compound & symmetry & method & result \\
\hline
CuCl & Pa-3 & r2SCAN meta-GGA & copper phonon band centre 99 cm^-1; chlorine phonon band centre 189 cm^-1 \\
O$_{14}$P$_{2}$Pb$_{3}$TeZn$_{3}$ & P321 & r2SCAN meta-GGA & lead phonon band centre 73 cm^-1; zinc phonon band centre 188 cm^-1; phosphorus phonon band centre 622 cm^-1; tellurium phonon band centre 259 cm^-1; oxygen phonon band centre 463 cm^-1 \\